r2SCAN gives gold monoselenide in C2/c a permittivity at 633 nm (ε1) of 4.1 and a permittivity at 633 nm (ε2) of 8.0.
r2SCAN predicts that Sc2PdGa in Pmma has an energy of formation of -0.79 eV per atom.
r2SCAN gives Nb5SiB2 T2 phase a mean Bader basin volume (Nb) of 14.5 Å³, a mean Bader basin volume (Si) of 18.4 Å³ and a mean Bader basin volume (B) of 11.2 Å³.
r2SCAN gives Ba3AgIn2 in Cmmm a nearest neighbours (Ba–Ag) of 3.48 Å and a nearest neighbours (Ba–In) of 3.59 Å.
r2SCAN+U gives LaCu3Pd4O12 in Im-3 a magnetisation of 0.17 T and a spin polarisation at Fermi level of -5 %.
r2SCAN gives SrPt in Cmcm an interband ε2 (0.5 eV) of 28, an interband ε2 (0.75 eV) of 21, an interband ε2 (1 eV) of 17, an interband ε2 (1.25 eV) of 19, an interband ε2 (1.5 eV) of 18 and an interband ε2 (2 eV) of 12.
r2SCAN+U+rVV10 gives Rb2CaNiBr6 in Fm-3m a nearest neighbours (Ni–Br) of 2.55 Å, a nearest neighbours (Ca–Br) of 2.82 Å and a nearest neighbours (Rb–Br) of 3.80 Å.
r2SCAN gives VNiRuIr in Pmmm a states at the Fermi level of 0.52 per eV per atom.
r2SCAN predicts that Co2Ni3 in I4/mmm has an absorption of a small sphere in water (400 to 700 nm) of 12 μm²/μm³ and an absorption of a small sphere in water (700 to 1350 nm) of 3.7 μm²/μm³.
r2SCAN predicts that La2AgZn in Fm-3m has an interband ε2 (0.5 eV) of 41, an interband ε2 (0.75 eV) of 30, an interband ε2 (1 eV) of 24, an interband ε2 (1.25 eV) of 27, an interband ε2 (1.5 eV) of 21 and an interband ε2 (2 eV) of 16.
r2SCAN gives Ru7IrO16 in Immm a plasma frequency of 2.25 eV, a rms Fermi velocity of 2.43 ×10⁵ m/s, a resistivity times mean free path of 26.5 ×10⁻¹⁶ Ω m², a lowest plasma frequency of 2.23 eV, a highest plasma frequency of 2.27 eV and a resistivity times mean free path along best axis of 24.9 ×10⁻¹⁶ Ω m².
r2SCAN gives Rb3KAu2H6 in P-3m1 a nearest neighbours (Au–H) of 1.71 Å, a nearest neighbours (K–H) of 2.68 Å and a nearest neighbours (Rb–H) of 2.82 Å.
r2SCAN gives Ca3Au4Ga4 in Immm a mean Bader basin volume (Ca) of 13.8 Å³, a mean Bader basin volume (Au) of 29.0 Å³ and a mean Bader basin volume (Ga) of 17.4 Å³.
HSE06 gives SrGe2S5 in Fd-3m a calculated least direct gap of 3.28 eV and a calculated band gap with spin-orbit coupling of 3.28 eV.
r2SCAN predicts that titanium phosphide in P63/mmc has a volume of 15.8 Å³ per atom.
r2SCAN gives Sr2Ir3CuGe4 in P-4m2 an interband ε2 (0.5 eV) of 91, an interband ε2 (0.75 eV) of 65, an interband ε2 (1 eV) of 41, an interband ε2 (1.25 eV) of 27, an interband ε2 (1.5 eV) of 22 and an interband ε2 (2 eV) of 10.
r2SCAN predicts that GdPd2In in Fm-3m has a largest spin moment within a sphere of 7.06 μB.
r2SCAN predicts that HfTiNb2C4 in P2/m has a unscreened plasma energy of free electrons of 5.61 eV, a least unscreened plasma energy over polarisations of 5.50 eV, a lowest plasmon of 22.53 eV, a sunlight absorbed by an opaque piece of 48 %, a daylight through a 10 nm film of 44 % and a width of hyperbolic range of 0.00 eV.
r2SCAN predicts that MoB2O6 in C2 has a quadrupole coupling size (B) of 1.35 MHz and a highest NQR line (B) of 0.711 MHz.
r2SCAN gives zinc thioaluminate in I-4 a bulk modulus of 52 GPa.
r2SCAN gives Ti3Cu5 in Fmmm a nearest neighbours (Cu–Cu) of 2.57 Å and a nearest neighbours (Ti–Cu) of 2.57 Å.
r2SCAN+U predicts that TlNpTaO6 in Imma has an electrons per atom (filled shells, Np 5f) of 3.5, a band centre from the valence band top (filled shells, Np 5f) of -1.51 eV, an electrons per atom (filled shells, Ta 5d) of 2.2, a band centre from the valence band top (filled shells, Ta 5d) of -3.72 eV, an electrons per atom (filled shells, O 2p) of 4.7 and a band centre from the valence band top (filled shells, O 2p) of -2.21 eV.
r2SCAN predicts that Ti2Ni9Pd in P4/mmm has a nearest neighbours (Ti–Ni) of 2.49 Å, a nearest neighbours (Ni–Ni) of 2.51 Å and a nearest neighbours (Ni–Pd) of 2.53 Å.
r2SCAN+U shifted to the HSE06 gap gives CrHfSnO6 in P-31c a calculated onset above band gap of 0.17 eV, an onset of direct absorption at 10 per μm of 2.27 eV, a direct absorption at 589 nm of 0.00 per μm and an efficiency of an ideal solar cell 0.5 μm thick by direct absorption of 17.3 %.
r2SCAN gives K3NiO2 in P42/mnm a mean Bader charge (K) of 0.79 e, a mean Bader charge (Ni) of 0.28 e and a mean Bader charge (O) of -1.32 e.
r2SCAN gives Ta12Sn3Sb in Pmmm an electrons per atom (filled shells, Ta 5d) of 4.1, a band centre from the Fermi level (filled shells, Ta 5d) of -1.91 eV, an electrons per atom (filled shells, Sn 5s) of 1.2, a band centre from the Fermi level (filled shells, Sn 5s) of -8.62 eV, an electrons per atom (filled shells, Sn 5p) of 3.0 and a band centre from the Fermi level (filled shells, Sn 5p) of -3.56 eV.
r2SCAN+rVV10 predicts that KGaPaCl6 in P-31c has a calculated band gap of 1.36 eV.
r2SCAN predicts that La3Ni2Pd2Ge4 in Immm has an interband ε2 (3 eV) of 11 and an interband ε2 (5 eV) of 8.5.
r2SCAN with spin–orbit coupling predicts that BaMg2Zr2O7 in I4/mmm has a valence spin splitting of 0.00 meV, a valence spin splitting coefficient α of 0.00 eV Å, a conduction spin splitting of 0.00 meV and a conduction spin splitting coefficient α of 0.00 eV Å.
HSE06 gives Ca6Co3RhO12 in P-1 a calculated band gap of 0.88 eV.
r2SCAN predicts that SrPdCuAs2 in I-4m2 has an energy of formation of -0.72 eV per atom.
HSE06 gives Mg2NbNi3Sb3 in Cc a calculated least direct gap of 0.68 eV, a calculated band gap with spin-orbit coupling of 0.66 eV and a calculated least direct gap with spin-orbit coupling of 0.68 eV.